DFT results

With MGGAC, we obtain for a free-standing 2D crystal of HfS2 in R-3m (4-layer-thick film) a calculated direct gap Eg,dir of 2.585 eV. With DFT-LDA, we obtain for a (0001)-oriented SnBr2 surface in P63/m (8.8 Å thick layer) a calculated direct gap Eg,dir of 2.882 eV. Experiment gives bulk SnBr2 (Pnma) a band gap of 3.4 eV. Calculations on AcGaF6 in R-3m with HISS yield a calculated direct gap Eg,dir of 9.832 eV. With HISS, we obtain for NaGeP in P63mc a calculated direct gap Eg,dir of 2.269 eV and a hole effective mass (harmonic mean over directions) of 0.437 mₑ.